Task: estimate the DFT (r2SCAN) result for the 10 O atoms (those within 4 Å of the defect) at an O vacancy (charge +2; the missing O was bonded to 1 In, 1 Ga and 1 Zn; nearest metals In at 2.2 Å, Zn at 2.2 Å, Ga at 2.8 Å, Zn at 3.1 Å and In at 3.5 Å) in low-density amorphous InGaZnO4 (5.24 g/cm³) (remark: not checked against measurements; a learned potential made the glass; includes a lasting rearrangement of the glass; without the cell's charged background, about 0.2 eV higher per unit of positive charge).
Answer: mean initial-state O 1s binding-energy shift (relative to the same atoms without the defect) 0.20 eV

Task: estimate the r2SCAN+rVV10 result for Sn(NMe2)4 adsorbed on a free monolayer of MoS2, with one top S in 16 missing (coverage 0.72 per nm², intact) (remark: not checked against measurements).
Answer: adsorption energy (negative if bound) -0.79 eV

Task: estimate the ωB97M-V/SMD//B3LYP-D4 result for HF2⁻ attack on GeH(SiH3)F–H (molecular model of SiGe) in water with rupture of the Ge–H bond (3 further explicit waters, etchant at 1 mol/L, associative path) (remark: this method missed its lab check; no saddle was found, so a constrained structure stands in for it).
Answer: Gibbs energy of the first transition state relative to the separated reactants (Ge-F forms, 25 °C) 28.0 kJ/mol

Task: estimate the rev-vdW-DF2//r2SCAN+rVV10 result for the reaction Si (adatom) + Al (top layer) → Si (top layer) + Al (adatom) (an adatom's exchange into the top layer) on clean AlN(10-10) (1.23 nm² cell) (remark: not checked against measurements).
Answer: reaction energy 0.07 eV

Q: What does DFT (r2SCAN) give for a Ga atom (bonded to 4 O; 3.68 Å from the defect) at interstitial H (charge +1; as a hydroxyl; nearest metals Zn at 2.4 Å, Zn at 2.5 Å, Zn at 2.7 Å, Ga at 3.1 Å and Ga at 3.1 Å) in amorphous In-Ga-Zn oxide (In:Ga:Zn = 1:2:1) (remark: such values missed their lab check; a learned potential made the glass)?
A: The quadrupole coupling C_Q of ⁷¹Ga is 9.2 MHz and the field-gradient asymmetry η is 0.60.

Q: What does PBEsol on HSE06 geometries give for a Si dangling bond (backed by three Si) (charge +1; 0.8 Å into the Si from the Si/SiO2 interface at the channel's lower face; nearest its centre are Si at 0.0 Å, Si at 2.3 Å and Si at 2.3 Å) in a stack of HfO2 on (001) Si with a nitrided SiO2 IL (remark: atoms' shifts narrowly missed their lab check; one small model of the interface)?
A: The initial-state O 1s binding-energy shift caused by the defect (one atom 3.5 Å from the defect's centre, the higher in value of 2 sorts there) is 0.25 eV, the initial-state Si 2p binding-energy shift caused by the defect (mean over 2 atoms 3.6 Å from the defect's centre) is 0.21 eV, the initial-state O 1s binding-energy shift caused by the defect (one atom 3.7 Å from the defect's centre) is 0.02 eV, the initial-state O 1s binding-energy shift caused by the defect (one atom 3.8 Å from the defect's centre) is 0.08 eV, the initial-state Si 2p binding-energy shift caused by the defect (one atom 3.8 Å from the defect's centre) is 0.18 eV and the initial-state Si 2p binding-energy shift caused by the defect (one atom 3.9 Å from the defect's centre) is 0.02 eV.

Q: What does HSE06 ΔSCF on r2SCAN+rVV10 geometries give for an N atom (in C2H7NSi; bonded to 2 C and Si) of the adsorbed product of the step N-H* + N-SiH(NMe2)2* → (N)2SiH(NMe2)* + HNMe2 (earlier: SiH(NMe2)3 binds at N-H and loses NMe2 as HNMe2) on β-Si3N4(0001) with 6.0 NH2 and 6.0 NH per nm² (coverage 0.67 per nm²) (remark: its lab check passed, but had no case like this; the product may have lower forms)?
A: The core-level N 1s binding energy (from the vacuum level of the adsorbate-free surface, calibrated to one measured line) is 402.41 eV and the core-level N 1s binding-energy shift (relative to the substrate's own line) is 1.97 eV.

Task: estimate the PBEsol ΔSCF on r2SCAN+rVV10 geometries result for a C atom (bonded to H, O and C, and to Ru of the surface) of intact adsorbed butanal on Ru(0001), with a quarter layer of O in hcp hollows (2×2) (coverage 0.99 per nm²) (remark: not checked against measurements).
Answer: core-level C 1s binding-energy shift (relative to C bonded to H, O and C in gaseous butanal, after adding the adsorbate-free surface's work function) -3.60 eV

Task: estimate the LC-ωPBE-D3(BJ)/SMD//B3LYP-D4 result for the aqueous cleavage of the Si-O bond of Si(OH)3-OAl(OH)3⁻ (a cluster model of a silicate of Al) by HF (3 further explicit waters, etchant at 1 mol/L, an alternative to the lowest path found, associative path) (remark: this method missed its lab check; the metal has fewer neighbors than in many solids, so may react far more easily than its film; the metal may hold too few waters; forms with a further bridge, which can be much lower, were left out).
Answer: Gibbs energy barrier at 25 °C (largest rise from the reactants or any minimum reached first) 72.2 kJ/mol

Task: estimate the rev-vdW-DF2//r2SCAN+rVV10 result for the reaction SiMe3(NMe2) → SiMe3* + NMe2* (dissociative adsorption) on clean amorphous HfO2 surface (1.19 nm² cell) (remark: r2SCAN+rVV10 missed its lab check on barriers; one patch of a glass that a learned potential made).
Answer: activation barrier (from the adsorbed state) 0.77 eV, transition-state energy (relative to the separated reactants) -0.74 eV, reverse barrier 1.30 eV and overall barrier (largest rise from any state to a later one) 0.77 eV

Q: What does HSE06 on r2SCAN geometries give for a Zn atom (bonded to 4 O; 3.41 Å from the defect) at an O vacancy holding one H (charge -1; as H on metal; the missing O was bonded to 2 In and 1 Zn; nearest metals Zn at 1.8 Å, In at 2.1 Å, In at 2.3 Å, In at 3.3 Å and In at 3.4 Å) in amorphous In-Ga-Zn-O (In:Ga:Zn = 2:1:3) (remark: such values missed their lab check; a learned potential made the glass; metals trap two of the electrons, and in HSE06 such forms are almost never as stable as charge +1; includes a lasting rearrangement of the glass)?
A: The quadrupole coupling C_Q of ⁶⁷Zn is 21.0 MHz.

Q: What does DFT-PBEsol give for the band of the S-H stretch of SH bonded to Zn (mixed with the S-H stretch of SH2 bonded to Zn; the higher in wavenumber of 2 such; one mode per cell) on zinc-blende ZnS(110), with one H2S for each top Zn, a third of them split into SH and H (1.2 nm² cell) (remark: not checked against measurements)?
A: The infrared intensity (per cell, field normal to the surface) is 0.0 km/mol.